First-principles data

HISS run on W on Ga's site with added F near the interface of amorphous Al2O3 on amorphous InGaZnO4, 0.5 Å into the amorphous InGaZnO4 from interface 1 (remark: one site in one model; includes a wider rearrangement of the stack; not checked against measurements) finished: defect passivation energy, F2 molecule reference, mid-gap Fermi level of amorphous InGaZnO4 (negative = energy released) = -1.74 eV, reaction energy for passivating the defect with HF and liberating 1/2 H2, Fermi level at the middle of the amorphous InGaZnO4 band gap (exothermic negative) = 1.30 eV
HSE06 hybrid DFT run on V_O–F complex near the a-SiO2/a-InGaZnO4 interface, model 2, within non-crystalline SiO2, 0.4 Å from interface no. 1 (remark: one site in one model; includes a wider rearrangement of the stack; not checked against measurements) finished: defect passivation energy, F2 molecule reference, mid-gap Fermi level of amorphous InGaZnO4 (negative = energy released) = -5.56 eV, reaction energy for passivating the defect with HF and liberating 1/2 H2, Fermi level at the middle of the amorphous InGaZnO4 band gap (exothermic negative) = -2.65 eV